First-principles data

formula	system	theory	remark	result
B interstitial at the CoSi$_2$(111)/3C-SiC(111) coincidence interface with both sides Si-terminated	one solute atom per 1.10 nm², matched at 9:13 surface cells, rotated by 13.9°, SiC strained by 1.5% and 1.5%	DFT (r2SCAN)	not checked against measurements; an idealized interface, with no sites tried inside the SiC	fracture-surface segregation energy of an interstitial solute relative to bulk CoSi$_2$, solute on the CoSi$_2$ side (negative if bound) -2.10 eV
interstitial N at the coincidence interface of Si-terminated CoSi2(111) with two sheets of graphene	one solute atom per 1.10 nm², matched at 3:7 surface cells, rotated by 10.9°, graphene strained by 0.1% and 0.1%	r²SCAN+rVV10	not checked against measurements; an idealized interface, with no sites tried inside the graphene	free-surface segregation energy from an interstitial site in bulk CoSi2 (negative if bound) (solute on the graphene fracture surface) 2.86 eV
interstitial O at the coincidence interface of Si-terminated CoSi2(111) with β-Si3N4(0001)	one solute atom per 0.49 nm², matched at 4:1 surface cells, rotated by 0°, Si3N4 strained by -1.2% and -1.2%	DFT (r2SCAN)	not checked against measurements; an idealized interface, with no sites tried inside the Si3N4; the fracture surfaces are metastable; includes a transfer of charge that parted faces wouldn't have	free-surface segregation energy (interstitial, bulk CoSi$_2$ reference, solute on the Si$_3$N$_4$ fracture face, negative = binding) 0.01 eV